spin-polarized r²SCAN+rVV10 on geometries relaxed without spin gives a shorted thin-film capacitor of wurtzite-structured Ga₀.₆₇Sc₀.₃₃N(0001) with Al-terminated IrAl(001) as top and bottom electrodes (8 cation layers thick, ordered alloy with zigzag minority-cation chains, CsCl-type IrAl strained to match the film, abrupt interfaces, single domain) (remark: the same calculation in r2SCAN+rVV10 missed its lab check; includes any change in the interface's bonding) an electron barrier with polarization pointing away from the electrode minus that with it pointing toward the electrode of -1.22 eV.